{"formula": "Ca2Cu2BiSb", "sg": "P-4m2", "xc": "LDA", "bulk elastic modulus [GPa]": 69}
{"formula": "AgAu5HgPd2", "sg": "P1", "xc": "PBEsol", "average DOS within approximately ±0.4 eV of the Fermi level [states/eV per atom]": 0.342}
{"formula": "CFSr", "sg": "C2/m", "case": "ε_biax = -1.5% in the (001) plane", "xc": "HSE06", "theoretical band gap [eV]": 5.1}
{"formula": "CoCuO7P2", "sg": "C2", "case": "external pressure of 4 GPa", "xc": "LDA+U", "remark": "doubtful", "net magnetic moment μ [Bohr magnetons per atom]": 0.4}
{"formula": "Co2Cu3Mo", "sg": "P-6m2", "xc": "PBEsol+DMFT", "theoretical band gap [eV]": 0.0}
{"formula": "ordered In0.125Ga0.875Se0.625S0.375", "sg": "P3m1", "case": "external pressure of 4.5 GPa", "xc": "rev-vdW-DF2", "harmonic average of the effective mass of holes over crystal directions [m0]": 0.226}
{"formula": "Ge3Sc5", "sg": "P63/mcm", "case": "+2.4% uniaxial strain parallel to [1-100]", "xc": "r²SCAN", "average DOS within approximately ±0.4 eV of the Fermi level [states/eV per atom]": 0.598, "strain-induced change in total energy [meV per atom]": 6.658, "uniaxial stress (+ tensile, − compressive) [GPa]": 4.329}
{"formula": "KCrF2Cl2", "sg": "P4/mmm", "case": "on the lattice of KTiF2Cl2", "xc": "HSE06", "theoretical band gap [eV]": 3.3}
{"formula": "Hf2Zr3N5", "sg": "I4/mmm", "xc": "SCAN", "remark": "doubtful: it includes the strain energy of another functional's geometry", "formation enthalpy [eV per atom]": -2.0}
{"formula": "BaPb3", "sg": "R-3m", "case": "+1.5% uniaxial strain parallel to [0001]", "xc": "r²SCAN", "a-axis lattice constant [Å]": 7.364, "lattice parameter c [Å]": 26.50, "density [g cm⁻³]": 9.115, "mean nearest-neighbour (NN) spacing [Å]": 3.382, "shortest bond length from Ba to its first coordination sphere [Å]": 3.682, "longest Ba bond length in the first coordination shell [Å]": 3.784, "expt.": "unstrained BaPb3 (Mg3In type, R-3m): density = 9.62 g/cm³ (single crystal, X-ray density, single-crystal X-ray diffraction); unstrained BaPb3 (hR9, R-3m): a = 7.287, c = 25.77 Å"}
{"formula": "Cu3CoPtNi", "sg": "P4mm", "xc": "SevenNet-l3i5 (machine-learned potential)", "c44 [GPa]": 101.3, "νH": 0.365, "polycrystalline longitudinal elastic wave velocity vl [km s⁻¹]": 4.442, "transverse sound velocity vt of the polycrystalline aggregate [km s⁻¹]": 2.049, "θD^el [K]": 298.0}
{"formula": "AgMnTe2", "sg": "Cm", "xc": "HSE06", "net magnetic moment μ [Bohr magnetons per atom]": 0.0}
{"formula": "Mo3Ag4Cu", "sg": "P2/m", "xc": "PBEsol+DMFT", "largest long-lived d-shell local moment in the paramagnetic state [μB]": 0.300, "maximum instantaneous local moment of a d shell [μB]": 1.858, "quasiparticle mass enhancement 1/Z": 1.184}
{"formula": "ordered RbCdP0.5As0.5", "sg": "P3m1", "xc": "PBEsol", "formation enthalpy [eV per atom]": -0.3}
{"formula": "C6H6S6", "sg": "P21/c", "case": "at 3 GPa", "xc": "HSE06+D3", "longest C bond length in the first coordination shell [Å]": 1.094, "relative change in volume ΔV/V0 [%]": -15.79}
{"formula": "Cu4Sb6N12O", "sg": "I-43m", "xc": "MACE-MPA-0 (machine-learned potential)", "formation enthalpy [eV per atom]": 0.7}